{"compound": "otherwise Cl-terminated Si(001)-(2×1)", "system": "reaction InCl3(g) → InCl2* + Cl* (dissociative adsorption) at the two atoms of one dimer (bare Si and bare Si), cell cross-section 2.36 nm² parallel to the surface", "method": "r2SCAN+rVV10", "length of the new In-Si bond in the product [Å]": 2.59, "length of the new Cl-Si bond in the product [Å]": 2.06}